Computed values

In₂Pa₂Se₅ [Cmce] by r2SCAN+rVV10 → mean Bader charge (In) 0.66 e, mean Bader charge (Pa) 1.98 e, mean Bader charge (Se) -1.06 e
TaNiPd [Cmcm] by r²SCAN → mean Bader charge (Ta) 1.20 e, mean Bader charge (Ni) -0.65 e, mean Bader charge (Pd) -0.55 e
Ni₂MnTi₃(PO₄)₆ [R3] by r2SCAN+U → mean Bader charge (Ni) 1.47 e, mean Bader charge (Mn) 1.63 e, mean Bader charge (Ti) 2.48 e, mean Bader charge (P) 3.90 e, mean Bader charge (O) -1.47 e
Ca₂Ir₄GeP₃ [P-4m2] by r²SCAN → mean Bader charge (Ca) 1.41 e, mean Bader charge (Ir) -0.70 e, mean Bader charge (Ge) 0.51 e, mean Bader charge (P) -0.18 e
C₈H₉CuN₅O₃S [P-1] by r2SCAN+rVV10 → mean Bader charge (Cu) 1.00 e, mean Bader charge (C) 0.38 e, mean Bader charge (O) -0.56 e, mean Bader charge (N) -0.66 e, mean Bader charge (H) 0.13 e, mean Bader charge (S) -0.24 e
CsSnSbSe₃ [P2₁/m] by r2SCAN+rVV10 → mean Bader charge (Cs) 0.80 e, mean Bader charge (Sn) 0.72 e, mean Bader charge (Sb) 1.07 e, mean Bader charge (Se) -0.86 e
V₄ZnC₂As [P-6m2] by r²SCAN → mean Bader charge (V) 1.27 e, mean Bader charge (Zn) -0.55 e, mean Bader charge (C) -1.81 e, mean Bader charge (As) -0.93 e
MgGa2Cl8 [C2/c] by r2SCAN+rVV10 → mean Bader charge (Mg) 1.74 e, mean Bader charge (Ga) 1.65 e, mean Bader charge (Cl) -0.63 e
Ag4GaTe5 [I4/m] by r2SCAN+rVV10 → mean Bader charge (Ag) 0.19 e, mean Bader charge (Ga) 0.65 e, mean Bader charge (Te) -0.28 e
C3H10BF4N [P21/m] by r2SCAN+rVV10 → mean Bader charge (C) 0.25 e, mean Bader charge (H) 0.13 e, mean Bader charge (B) 2.52 e, mean Bader charge (N) -1.09 e, mean Bader charge (F) -0.86 e
Ca₃Cu₂Zn [P4/mmm] by r²SCAN → mean Bader charge (Ca) 1.29 e, mean Bader charge (Cu) -1.31 e, mean Bader charge (Zn) -1.23 e
Zr₂ZnP [Amm2] by r²SCAN → mean Bader charge (Zr) 1.33 e, mean Bader charge (Zn) -0.94 e, mean Bader charge (P) -1.72 e
La₃PdIn₁₂ [P4/mmm] by r²SCAN → mean Bader charge (La) 1.24 e, mean Bader charge (Pd) -0.61 e, mean Bader charge (In) -0.26 e
Na₄Sc₃US₈ [R-3m] by r²SCAN → mean Bader charge (Na) 0.86 e, mean Bader charge (Sc) 1.86 e, mean Bader charge (U) 1.99 e, mean Bader charge (S) -1.38 e
La₂Pt₄AlSn₃ [P-4m2] by r²SCAN → mean Bader charge (La) 1.64 e, mean Bader charge (Pt) -1.61 e, mean Bader charge (Al) 1.66 e, mean Bader charge (Sn) 0.50 e
AgGa₃As₂Se₂ [P-4m2] by r²SCAN → mean Bader charge (Ag) 0.34 e, mean Bader charge (Ga) 0.87 e, mean Bader charge (As) -0.75 e, mean Bader charge (Se) -0.73 e
C₄HF₃N₂O [P2₁/c] by r2SCAN+rVV10 → mean Bader charge (C) 1.05 e, mean Bader charge (H) 0.55 e, mean Bader charge (O) -1.24 e, mean Bader charge (N) -0.77 e, mean Bader charge (F) -0.67 e
Ta5V [Cmcm] by r²SCAN → mean Bader charge (Ta) -0.05 e, mean Bader charge (V) 0.27 e
Pb₇Cl₂F₁₂ [P-6] by r²SCAN → mean Bader charge (Pb) 1.58 e, mean Bader charge (Cl) -0.73 e, mean Bader charge (F) -0.80 e
IrZn₃ [P6₃/mmc] by r²SCAN → mean Bader charge (Ir) -1.05 e, mean Bader charge (Zn) 0.35 e
CaPt₂Si [P6₂22] by r²SCAN → mean Bader charge (Ca) 1.47 e, mean Bader charge (Pt) -1.47 e, mean Bader charge (Si) 1.47 e
Zr3CuZn3 [Imm2] by r²SCAN → mean Bader charge (Zr) 1.19 e, mean Bader charge (Cu) -0.89 e, mean Bader charge (Zn) -0.89 e
NaTlZrBr6 [P-31c] by r2SCAN+rVV10 → mean Bader charge (Na) 0.87 e, mean Bader charge (Tl) 0.73 e, mean Bader charge (Zr) 2.29 e, mean Bader charge (Br) -0.65 e
LaPtGa₂Si [I4mm] by r²SCAN → mean Bader charge (La) 1.56 e, mean Bader charge (Pt) -1.70 e, mean Bader charge (Ga) 0.23 e, mean Bader charge (Si) -0.32 e